Simulation summary

We ran r2SCAN on NaGaGeO4 (I-4, #82) and found that its theoretical maximum bandgap in the neighbourhood of the Fermi energy is 4.062 eV and its theoretical ε(lowest unoccupied) − ε(highest occupied) is 4.062 eV.